DFT results

When Sn substituting for Zn (SnZn) in wurtzite zinc oxide (charge +1, spin 1/2, about C3v symmetry, nucleus: Zn with 4 O at 1.94 to 2.04 Å, 3.32 Å from the atom with the most spin, mean of 6 alike) is calculated with r2SCAN on HSE06 geometries (remark: probably depends on the cell's size; the isotropic part lacks core polarization), the a_iso(⁶⁷Zn) is 17.7 MHz and the axial hyperfine parameter b(⁶⁷Zn) (where A∥ = a + 2b) is 0.21 MHz.

We ran PBEsol on HSE06 geometries on a Zn-on-Ga antisite neighboring a Ga-on-Zn antisite (ZnGa–GaZn) in InGaZnO4 (IGZO) [P2/m, monoclinic] (Ga and Zn ordered in rows, charge +1, spin 1/2, about C1 symmetry, nucleus: Zn with 4 O at 1.95 to 2.04 Å, 2.04 Å from the atom with the most spin) (remark: the isotropic part lacks core polarization) and found that its a_iso(⁶⁷Zn) is -10.1 MHz and its axial hyperfine parameter b(⁶⁷Zn) (where A∥ = a + 2b) is -1.62 MHz.